1. GaInIr2Fe2Ti2 (No. 115): r2SCAN ε2 at 3 eV excluding the intraband (Drude) term 21, ε2 at 5 eV excluding the intraband (Drude) term 12
2. Sn2RuLa (No. 63): r2SCAN ε2 at 0.5 eV excluding the intraband (Drude) term 29, ε2 at 0.75 eV excluding the intraband (Drude) term 20, ε2 at 1 eV excluding the intraband (Drude) term 20, ε2 at 1.25 eV excluding the intraband (Drude) term 26, ε2 at 1.5 eV excluding the intraband (Drude) term 26, ε2 at 2 eV excluding the intraband (Drude) term 19
3. Cu2Au6In (C2/m): r2SCAN ε2 at 3 eV excluding the intraband (Drude) term 8.5, ε2 at 5 eV excluding the intraband (Drude) term 5.0
4. BaGe5 (No. 74): r2SCAN ε2 at 3 eV excluding the intraband (Drude) term 22, ε2 at 5 eV excluding the intraband (Drude) term 7.5